First-principles data

* CrFeNb₂O₈ [Imm2, no. 44]: PBE+U largest atomic spin magnetic moment 4.300 μ_B
* InSe [P6₃/mmc, no. 194]: HSE03 computed electronic band gap 0.0 eV; vs measured: InSe (γ, R3m): band gap = 1.29 eV
* ordered In₀.₇₅Ga₀.₂₅P [P3m1, no. 156], uniaxial strain ∥ [1-100]: -1%: DFT (r2SCAN) average Poisson strain 0.251 %
* ordered Zr₀.₂₅Ti₀.₇₅O₂ [P-4m2, no. 115], uniaxial strain ∥ [001]: -3%: DFT (PBE) strain energy 4.371 meV atom⁻¹, uniaxial tensile stress (negative in compression) -3.732 GPa
* MoReS4 [P-6m2]: DFT (r2SCAN) electronic density of states near the Fermi level (within about 0.2 eV) 0.563 states/eV per atom
* beta-tridymite O₂Si [P6₃/mmc, no. 194], uniaxial strain ∥ [11-20]: +1.2%: DFT (r2SCAN) (remark: doubtful) direction-averaged hole mass mh (harmonic mean) 1.639 m_e
* ordered Cd₀.₅Hg₀.₅S₀.₅Te₀.₅ [Pmm2, no. 25], under biaxial strain of +1% in the (001) plane: PET-MAD-S 1.6 (machine-learned potential) average volume per atom 30 A^3/atom
* ordered Ge₀.₃₁₂₅Si₀.₆₈₇₅ [Pm, no. 6], +2% biaxial strain in (010), no Poisson relaxation: DFT (PBE) strain energy 9.978 meV atom⁻¹, mean in-plane stress σ∥ (positive = tensile) 3.706 GPa
* Co₂NiSi₆ [P-3m1, no. 164]: DFT (PBE) electronic density of states near the Fermi level (within about 0.2 eV) 0.242 states/eV per atom
* PbSiCSn [P3m1], on the lattice of GeSiCSn: MS2 electronic density of states near the Fermi level (within about 0.2 eV) 0.306 states/eV per atom, mean carrier speed at the Fermi energy 4.191 10⁵ m/s
* W2Mo2SeS7 [Cm]: DFT (PBE) (remark: doubtful) electron effective mass 0.56 m_e
* β-N₄Sn₃: MACE-MPA-0 (machine-learned potential) bulk modulus K 128 GPa; vs measured: N4Sn3 (γ, spinel, Fd-3m): bulk modulus = 149 GPa (equation of state)
* BiSb₂ScTe₆, 2D slab: DFT (PBEsol) (remark: doubtful) valence band maximum below the vacuum level 5.4 eV
* ordered Ba₀.₅Sr₀.₅TiO₃ [P4mm, no. 99]: WC computed electronic band gap 1.8 eV; vs measured: Ba0.5Sr0.5TiO3 (alloy, Pm-3m): optical gap = 3.05 eV (film, spin-coated at 5500 rpm on Si(100), annealed 850 C, reflectance Tauc plot)
* AlLiTe₂ [R-3m, no. 166]: optB88-vdW ΔEf -0.7 eV/atom
* HfN [P6₃/mmc, no. 194], under biaxial strain of +3% in the (0001) plane: DFT (PBEsol) unit cell dimension a 3.224 Å, length of lattice vector c 5.334 Å, density ρ 13.31 g/cm³, nearest-neighbor distance averaged over all atoms 2.290 Å, shortest center-to-vertex distance in the Hf coordination polyhedron 2.290 Å, maximum first-shell bond length around hafnium 2.290 Å; vs measured: unstrained HfN (Fm-3m): density = 13840 kg/m³, or 13.84 g/cm³
* Al₂InP₃ [P3m1, no. 156], -3.6% biaxial strain in (0001), no Poisson relaxation: hybrid DFT (HSE06) computed lowest direct bandgap 2.967 eV
* AuPd [R-3m, no. 166], under biaxial strain of +1% in the (0001) plane: EAM (force field) strain energy 2.053 meV atom⁻¹, mean in-plane stress σ∥ (positive = tensile) 2.031 GPa
* VO2 [P42/mnm], on the lattice of NbO2: AM05 magnetic moment per atom 0.3 Bohr magnetons per atom
* ordered GeS₁.₅Te₀.₅ [R-3m, no. 166]: SevenNet-l3i5 (machine-learned potential) average volume per atom 22 A^3/atom
* RhRu [Pm-3m, no. 221]: DFT (PBE) ΔEf 0.5 eV/atom
* Pr3InN [Pm-3m], +1.6% biaxial strain in the (001) plane: DFT (PBEsol) density ρ 7.832 g/cm³, nearest-neighbor distance averaged over all atoms 2.638 Å, shortest center-to-vertex distance in the Pr coordination polyhedron 2.407 Å, maximum first-shell bond length around praseodymium 2.464 Å, out-of-plane strain normal to (001) -0.757 %
* TiTaS3Te [P3m1]: DFT (PBE) electronic density of states near the Fermi level (within about 0.2 eV) 0.728 states/eV per atom
* CdI2-type Se₂Sn: SevenNet-0+D3(BJ) (machine-learned potential) lowest Γ-point phonon frequency excluding acoustic modes (imaginary reported as negative) 118.6 cm⁻¹
* Al₂Te₃ [R-3c, no. 167]: HSE06@PBE (remark: doubtful: the step to a band edge, which was taken from another method's bands, may not hold here) computed lowest direct bandgap 0.936 eV; vs measured: Al2Te3 (wurtzite, P63mc): optical gap = 2.2 eV (300 K)
* NaPZn [P4/nmm, no. 129]: DFT (PBE) average volume per atom 19 A^3/atom
* Br₂Ca₄NSb [I-4m2, no. 119], P = 4 GPa: revPBE+D3(BJ) average volume per atom 24 A^3/atom
* Ge2VSbTe5 [P3m1], +0.8% biaxial strain in the (0001) plane: rev-vdW-DF2 magnetic moment per atom 0.2 Bohr magnetons per atom
* H₂O₂Zn, 2D slab, biaxial in-plane strain ε = +2%: PBE+D3 lowest Γ-point phonon frequency excluding acoustic modes (imaginary reported as negative) 200.5 cm⁻¹
* Pt₃RuSi₄Zr₄ [Pm, no. 6]: SevenNet-l3i5 (machine-learned potential) average volume per atom 17 A^3/atom
* CdMgPbS₅Sn₂ [Amm2, no. 38]: DFT (PBEsol) (remark: doubtful: it includes the strain energy of another functional's geometry) ΔEf -0.7 eV/atom
* C₂SiW [R3m, no. 160]: PET-OMat-S (machine-learned potential) c44 66.36 GPa, VRH Poisson's ratio 0.337, polycrystalline longitudinal sound velocity 6.199 km s⁻¹, polycrystalline shear wave velocity 3.071 km s⁻¹, θD from elastic constants 452.0 K